- P in fcc Ag at the Σ = 11 symmetric tilt boundary, GB plane (113), rotation axis [1-10], solute on the most highly compressed Ag site, 0.70 nm² of boundary per solute atom: r2SCAN (remark: this method missed its lab check) E_seg relative to a substitutional site in bulk Ag (negative if bound) 0.09 eV